DFT results

[GGA-PBEsol] Sc5Rh4Cu in P4/mmm: density of states within about 0.2 eV of the Fermi level = 0.436 states/eV per atom
[vdW-DF-cx] RuOCl2 in Immm, at 4 GPa: density of states within about 0.2 eV of the Fermi level = 0.244 states/eV per atom, mean Fermi velocity = 7.182 10⁵ m/s
[BEEF-vdW] Mn7Al2 in P-3m1 (remark: doubtful): density of states within about 0.2 eV of the Fermi level = 0.929 states/eV per atom, spin polarisation near the Fermi level = 80.26 %, largest spin moment on one atom = 2.450 μB
[r²SCAN-L] Ti6CoAu in I4/mmm: density of states within about 0.2 eV of the Fermi level = 1.168 states/eV per atom
[TM] Sn2TaSe4Te2 in P3m1: density of states within about 0.2 eV of the Fermi level = 0.515 states/eV per atom
[GGA-PBEsol] Ti5In3 in Cmmm, No. 65: density of states within about 0.2 eV of the Fermi level = 1.213 states/eV per atom, shear modulus (Hill average) = 46.67 GPa, Young's modulus (Hill average) = 122.8 GPa, Poisson's ratio (Hill average) = 0.315, longitudinal speed of sound in a polycrystal = 5.072 km/s, transverse speed of sound in a polycrystal = 2.636 km/s
[vdW-DF2] Pt2AgAuGa4 in Pm, No. 6: density of states within about 0.2 eV of the Fermi level = 0.272 states/eV per atom
[DFT-LDA] Ni2Te3 in R-3, No. 148: density of states within about 0.2 eV of the Fermi level = 0.559 states/eV per atom
[MN15-L] NbPt2 in Fd-3m, No. 227, lattice fixed to that of NbNi2: density of states within about 0.2 eV of the Fermi level = 0.806 states/eV per atom
[GGA-PBEsol] Au3Cu in Pm-3m, No. 221, (110) in-plane biaxial strain of +1% (remark: doubtful): density of states within about 0.2 eV of the Fermi level = 0.321 states/eV per atom, mean Fermi velocity = 8.383 10⁵ m/s
[HSE12s] LaSb in Pm-3m, No. 221, lattice fixed to that of LaAs: density of states within about 0.2 eV of the Fermi level = 0.574 states/eV per atom, mean Fermi velocity = 4.795 10⁵ m/s
[HSE06 hybrid DFT] HfPdAgAl in F-43m, No. 216: density of states within about 0.2 eV of the Fermi level = 0.290 states/eV per atom, mean Fermi velocity = 6.512 10⁵ m/s, shear modulus (Hill average) = 30.68 GPa, Young's modulus (Hill average) = 85.99 GPa, elastic constant C11 = 161.4 GPa, elastic constant C12 = 137.6 GPa
[N12] RbIrSbO6 in P312, No. 149: density of states within about 0.2 eV of the Fermi level = 0.434 states/eV per atom, spin polarisation near the Fermi level = 48.90 %, largest spin moment on one atom = 1.254 μB
[r2SCAN meta-GGA] CrRh6Au in P4/mmm, No. 123: density of states within about 0.2 eV of the Fermi level = 1.028 states/eV per atom, spin polarisation near the Fermi level = 24.83 %, shear modulus (Hill average) = 122.7 GPa, Young's modulus (Hill average) = 313.5 GPa, elastic constant C11 = 351.7 GPa, elastic constant C12 = 185.5 GPa
[GGA-PBEsol] In5N4P in R3m, No. 160, uniaxial strain ε = +2% along [11-20]: density of states within about 0.2 eV of the Fermi level = 0.058 states/eV per atom, energy relative to the unstrained cell = 2.488 meV/atom, uniaxial stress, positive in tension = 2.335 GPa
[PBEsol+SOC] MnCd2 in P4/mmm, No. 123 (remark: not the ground state): density of states within about 0.2 eV of the Fermi level = 0.688 states/eV per atom, largest spin moment on one atom = 3.413 μB, largest orbital moment on one atom, in size = 0.004 μB